The removal of one surface atom as H2O(g) on HF-adsorbed MgO(100) (surface density 8.5 HF nm⁻², no preadsorbed species) (1.41 nm² slab cell) was studied in rev-vdW-DF2//r2SCAN+rVV10 (remark: not checked against measurements; a rebuilt layer, which a real surface needn't reach; an upper bound), where its energy cost of removal at the easiest site found, with any ligands abstracted from the surface equals 0.88 eV. gaseous TeCl(SH)⁺ (doublet, cation of: chloro(sulfanyl)tellurium) was studied in ωB97X-D3(BJ), where its r(Te-Cl) equals 2.244 Å, its r(Te-S) equals 2.306 Å and its bond angle ∠(Cl–Te–S) equals 96 °.